DFT results

6-atom Ni cluster on bare β-Mo$_{2}$N(001), minimum-energy configuration found, non-reacted with the surface
functional: RPBE
remark: the same calculation in r2SCAN+rVV10 missed its lab check
binding energy per atom against isolated adatoms (positive if bound): 0.10 eV
energy to detach one atom as an isolated adatom: 0.02 eV
energy per atom relative to the bulk metal: 0.51 eV
binding energy per atom against free atoms (positive if bound): 3.62 eV
energy to split into adsorbed clusters of 4 and 2 atoms: 0.34 eV

Cu_4/TiN(100) (clean surface), minimum-energy configuration found, non-reacted with the surface
functional: RPBE
remark: the same calculation in r2SCAN+rVV10 missed its lab check
binding energy per atom against isolated adatoms (positive if bound): 0.65 eV
energy to detach one atom as an isolated adatom: 1.06 eV
energy per atom relative to the bulk metal: 1.09 eV
binding energy per atom against free atoms (positive if bound): 1.95 eV
energy to split into adsorbed clusters of 2 and 2 atoms: 1.12 eV

Ta_4 on clean Si(100)-p(2×2) with buckled dimers, minimum-energy configuration found, non-reacted with the surface
functional: r2SCAN+rVV10
remark: this method missed its lab check; may include a change of the surface itself; an atom lies within the surface; the flat form isn't level
binding energy per atom against isolated adatoms (positive if bound): 0.42 eV

tungsten cluster containing 2 atoms, supported on copper(100), minimum-energy configuration found, non-reacted with the surface
functional: RPBE
remark: the same calculation in r2SCAN+rVV10 missed its lab check
binding energy per atom against isolated adatoms (positive if bound): 1.60 eV
energy to detach one atom as an isolated adatom: 3.20 eV
energy per atom relative to the bulk metal: 3.08 eV
binding energy per atom against free atoms (positive if bound): 4.58 eV

molybdenum cluster containing 3 atoms, supported on silver(111), minimum-energy configuration found, non-reacted with the surface
functional: DFT (PBEsol)
remark: the same calculation in r2SCAN+rVV10 missed its lab check
binding energy per atom against isolated adatoms (positive if bound): 2.19 eV
energy to detach one atom as an isolated adatom: 2.82 eV
energy per atom relative to the bulk metal: 2.69 eV
binding energy per atom against free atoms (positive if bound): 4.43 eV

a 5-atom Al cluster on W(110), lowest form found, unreacted with the surface
functional: RPBE
remark: the same calculation in r2SCAN+rVV10 missed its lab check
binding energy per atom against isolated adatoms (positive if bound): 0.32 eV
energy to detach one atom as an isolated adatom: 0.36 eV
energy per atom relative to the bulk metal: -0.73 eV
binding energy per atom against free atoms (positive if bound): 3.89 eV
energy to split into adsorbed clusters of 3 and 2 atoms: 0.53 eV

Mo_3/MgO(100) (clean surface), minimum-energy configuration found, non-reacted with the surface
functional: DFT (PBEsol)
remark: the same calculation in r2SCAN+rVV10 missed its lab check
binding energy per atom against isolated adatoms (positive if bound): 2.81 eV
energy to detach one atom as an isolated adatom: 3.60 eV
energy per atom relative to the bulk metal: 3.72 eV
binding energy per atom against free atoms (positive if bound): 3.40 eV

1T-SnS$_{2}$-monolayer-supported Cu6 cluster, minimum-energy configuration found, non-reacted with the surface
functional: HSE06+D3(BJ)//r2SCAN+rVV10
remark: the same calculation in r2SCAN+rVV10 missed its lab check; a larger cell may hold a lower, longer shape; rests on an intact structure that is metastable against reacting with the surface
binding energy per atom against isolated adatoms (positive if bound): -0.09 eV
binding energy per atom against free atoms (positive if bound): 2.57 eV
energy to split into adsorbed clusters of 4 and 2 atoms: 0.60 eV

1T-HfS$_{2}$-monolayer-supported Au4 cluster, minimum-energy configuration found, non-reacted with the surface
functional: rev-vdW-DF2
remark: the same calculation in r2SCAN+rVV10 missed its lab check; rests on an intact structure that is metastable against reacting with the surface
binding energy per atom against isolated adatoms (positive if bound): 0.97 eV
energy to detach one atom as an isolated adatom: 1.17 eV

Mo_5 on the α-cristobalite SiO$_{2}$(101) surface, surface F concentration 4.9 nm⁻², minimum-energy configuration found, non-reacted with the surface
functional: rev-vdW-DF2
remark: the same calculation in r2SCAN+rVV10 missed its lab check; rests on an intact structure that is metastable against reacting with the surface; a cluster changed between flat and heaped in this method; the flat form may be barely stable, or a saddle; its magnetic state differs between methods
binding energy per atom against isolated adatoms (positive if bound): 3.45 eV
energy to detach one atom as an isolated adatom: 4.68 eV
energy per atom relative to the bulk metal: 3.11 eV
binding energy per atom against free atoms (positive if bound): 3.65 eV
energy to split into adsorbed clusters of 3 and 2 atoms: 5.24 eV

palladium cluster containing 2 atoms, supported on ruthenium(0001), minimum-energy configuration found, non-reacted with the surface
functional: DFT (PBEsol)
remark: the same calculation in r2SCAN+rVV10 missed its lab check
binding energy per atom against isolated adatoms (positive if bound): 0.13 eV
energy to detach one atom as an isolated adatom: 0.25 eV
energy per atom relative to the bulk metal: 0.21 eV
binding energy per atom against free atoms (positive if bound): 4.23 eV

4-atom rhenium nucleus on the graphene surface, minimum-energy configuration found, non-reacted with the surface
functional: rev-vdW-DF2
remark: the same calculation in r2SCAN+rVV10 missed its lab check
binding energy per atom against isolated adatoms (positive if bound): 3.74 eV
energy to detach one atom as an isolated adatom: 5.25 eV
energy per atom relative to the bulk metal: 4.14 eV
binding energy per atom against free atoms (positive if bound): 3.94 eV
energy to split into adsorbed clusters of 2 and 2 atoms: 4.17 eV

6-atom zinc nucleus on the clean α-Al$_{2}$O$_{3}$(0001) surface, minimum-energy configuration found, non-reacted with the surface
functional: r2SCAN+rVV10
remark: this method missed its lab check; the flat form isn't level
binding energy per atom against isolated adatoms (positive if bound): 0.76 eV
energy to detach one atom as an isolated adatom: 1.53 eV
energy per atom relative to the bulk metal: 0.55 eV
binding energy per atom against free atoms (positive if bound): 1.14 eV
energy to split into adsorbed clusters of 4 and 2 atoms: 2.11 eV
energy to split into adsorbed clusters of 3 and 3 atoms: 2.35 eV

Rh_4/GaN(10-10) (clean surface), minimum-energy configuration found, non-reacted with the surface
functional: rev-vdW-DF2
remark: the same calculation in r2SCAN+rVV10 missed its lab check; a larger cell may hold a lower, longer shape
binding energy per atom against isolated adatoms (positive if bound): 0.99 eV
energy to detach one atom as an isolated adatom: 1.19 eV
energy per atom relative to the bulk metal: 1.69 eV
binding energy per atom against free atoms (positive if bound): 4.42 eV
energy to split into adsorbed clusters of 2 and 2 atoms: 0.73 eV

Pt_6 cluster on the clean Ta-terminated θ-TaN(0001) surface, minimum-energy configuration found, non-reacted with the surface
functional: RPBE
remark: the same calculation in r2SCAN+rVV10 missed its lab check; a larger cell may hold a lower, longer shape
binding energy per atom against isolated adatoms (positive if bound): -0.26 eV
energy to detach one atom as an isolated adatom: -0.95 eV
energy per atom relative to the bulk metal: -1.41 eV
binding energy per atom against free atoms (positive if bound): 6.24 eV
energy to split into adsorbed clusters of 4 and 2 atoms: -0.86 eV
energy to split into adsorbed clusters of 3 and 3 atoms: -0.89 eV

Mo_6 cluster on monolayer MoS$_{2}$, minimum-energy configuration found, non-reacted with the surface
functional: r2SCAN+rVV10
remark: this method missed its lab check
binding energy per atom against isolated adatoms (positive if bound): 2.28 eV
energy per atom relative to the bulk metal: 2.55 eV
binding energy per atom against free atoms (positive if bound): 3.44 eV
energy to split into adsorbed clusters of 3 and 3 atoms: 5.25 eV

Sb_3 cluster on monolayer WSe$_{2}$, minimum-energy configuration found, non-reacted with the surface
functional: rev-vdW-DF2
remark: the same calculation in r2SCAN+rVV10 missed its lab check; a cluster changed between flat and heaped in this method
binding energy per atom against isolated adatoms (positive if bound): 1.80 eV
energy to detach one atom as an isolated adatom: 2.34 eV
binding energy per atom against free atoms (positive if bound): 2.10 eV

Ir_4 cluster on monolayer MoTe$_{2}$, minimum-energy configuration found, non-reacted with the surface
functional: rev-vdW-DF2
remark: the same calculation in r2SCAN+rVV10 missed its lab check; rests on an intact structure that is metastable against reacting with the surface
binding energy per atom against isolated adatoms (positive if bound): 1.18 eV
energy to detach one atom as an isolated adatom: 2.16 eV
energy per atom relative to the bulk metal: 2.88 eV
binding energy per atom against free atoms (positive if bound): 4.83 eV
energy to split into adsorbed clusters of 2 and 2 atoms: 3.61 eV

Al_6/InP(110) (clean surface), minimum-energy configuration found, non-reacted with the surface
functional: DFT (PBEsol)
remark: the same calculation in r2SCAN+rVV10 missed its lab check; may include a change of the surface itself; rests on an intact structure that is metastable against reacting with the surface; the flat form isn't level
binding energy per atom against isolated adatoms (positive if bound): 0.51 eV
energy to detach one atom as an isolated adatom: 0.85 eV
energy per atom relative to the bulk metal: 0.61 eV
binding energy per atom against free atoms (positive if bound): 3.20 eV
energy to split into adsorbed clusters of 4 and 2 atoms: 1.08 eV
energy to split into adsorbed clusters of 3 and 3 atoms: 1.25 eV

molybdenum cluster containing 2 atoms, supported on titanium(0001), minimum-energy configuration found, non-reacted with the surface
functional: RPBE
remark: the same calculation in r2SCAN+rVV10 missed its lab check; the slab's magnetism may be an artefact
binding energy per atom against isolated adatoms (positive if bound): 0.38 eV
energy to detach one atom as an isolated adatom: 0.77 eV
energy per atom relative to the bulk metal: 1.08 eV
binding energy per atom against free atoms (positive if bound): 4.57 eV

W2 supported on 4H-SiC(0001) with one H bonded to every surface Si atom, energetically lowest form found, including reactive binding to the surface
functional: HSE06+D3(BJ)//r2SCAN+rVV10
remark: the same calculation in r2SCAN+rVV10 missed its lab check; it reacts with the surface, and a lower structure may well be missing; the program warned about an electronic state
binding energy per atom against isolated adatoms (positive if bound): 1.40 eV

tin cluster containing 6 atoms, supported on tantalum(110), minimum-energy configuration found, non-reacted with the surface
functional: RPBE
remark: the same calculation in r2SCAN+rVV10 missed its lab check
binding energy per atom against isolated adatoms (positive if bound): 0.25 eV
energy to detach one atom as an isolated adatom: 0.32 eV
binding energy per atom against free atoms (positive if bound): 3.84 eV
energy to split into adsorbed clusters of 4 and 2 atoms: 0.17 eV
energy to split into adsorbed clusters of 3 and 3 atoms: 0.32 eV

Ag_4/GaAs(110) (clean surface), minimum-energy configuration found, non-reacted with the surface
functional: DFT (PBEsol)
remark: the same calculation in r2SCAN+rVV10 missed its lab check; the flat form isn't level
binding energy per atom against isolated adatoms (positive if bound): 0.52 eV
energy to detach one atom as an isolated adatom: 0.68 eV
energy per atom relative to the bulk metal: 0.69 eV
binding energy per atom against free atoms (positive if bound): 2.40 eV
energy to split into adsorbed clusters of 2 and 2 atoms: 0.25 eV

a 2-atom Rh cluster on bare AlN(10-10), lowest form found, unreacted with the surface
functional: r2SCAN+rVV10
remark: this method missed its lab check
binding energy per atom against isolated adatoms (positive if bound): 0.50 eV
energy to detach one atom as an isolated adatom: 1.00 eV
energy per atom relative to the bulk metal: 1.92 eV
binding energy per atom against free atoms (positive if bound): 3.87 eV

Ru_5/RuO$_{2}$(110) (clean surface), minimum-energy configuration found, non-reacted with the surface
functional: r2SCAN+rVV10
remark: this method missed its lab check; the slab's magnetism may be an artefact
binding energy per atom against isolated adatoms (positive if bound): 1.40 eV
energy to detach one atom as an isolated adatom: 1.46 eV
energy per atom relative to the bulk metal: 1.69 eV
binding energy per atom against free atoms (positive if bound): 4.98 eV

a 2-atom Ni cluster on Rh(111), lowest form found, unreacted with the surface
functional: RPBE
remark: the same calculation in r2SCAN+rVV10 missed its lab check
binding energy per atom against isolated adatoms (positive if bound): 0.14 eV
energy to detach one atom as an isolated adatom: 0.29 eV
energy per atom relative to the bulk metal: 0.79 eV
binding energy per atom against free atoms (positive if bound): 3.34 eV

Ru_3 cluster on monolayer MoSe$_{2}$, minimum-energy configuration found, non-reacted with the surface
functional: rev-vdW-DF2
remark: the same calculation in r2SCAN+rVV10 missed its lab check
binding energy per atom against isolated adatoms (positive if bound): 0.93 eV
energy per atom relative to the bulk metal: 3.43 eV
binding energy per atom against free atoms (positive if bound): 3.73 eV

a 6-atom Ti cluster on Mo(110), lowest form found, unreacted with the surface
functional: DFT (PBEsol)
remark: the same calculation in r2SCAN+rVV10 missed its lab check
binding energy per atom against isolated adatoms (positive if bound): 0.44 eV
energy to detach one atom as an isolated adatom: 0.53 eV
energy per atom relative to the bulk metal: -0.26 eV
binding energy per atom against free atoms (positive if bound): 6.08 eV
energy to split into adsorbed clusters of 4 and 2 atoms: 0.53 eV
energy to split into adsorbed clusters of 3 and 3 atoms: 0.70 eV

4-atom Au cluster on bare β-Si$_{3}$N$_{4}$(0001), minimum-energy configuration found, non-reacted with the surface
functional: rev-vdW-DF2
remark: the same calculation in r2SCAN+rVV10 missed its lab check; the surface is metastable, as it has a lower form; the flat form isn't level
binding energy per atom against isolated adatoms (positive if bound): 0.59 eV
energy to detach one atom as an isolated adatom: 0.56 eV
energy per atom relative to the bulk metal: 0.31 eV
binding energy per atom against free atoms (positive if bound): 3.06 eV
energy to split into adsorbed clusters of 2 and 2 atoms: 0.34 eV